Simulation summary

According to r2SCAN+rVV10, the ligand transfer F* + TiCl4 → Cl* + TiFCl3, which hands Cl to a top Ga atom (originally bonded to 5 F) on GaF3 in amorphous form (1.39 nm² cell) (remark: one site of one small amorphous model; the saddle may be that of another motion) has an interatomic Cl-Ga distance in the activated complex (bond made by the reaction) of 2.14 Å, an interatomic Ti-F distance in the activated complex (bond made by the reaction) of 1.93 Å, an interatomic Ti-Cl distance in the activated complex (bond cleaved by the reaction) of 3.27 Å, an interatomic F-Ga distance in the activated complex (bond cleaved by the reaction) of 1.96 Å and a ν_imag of the transition state (lower bound) of 38 cm⁻¹.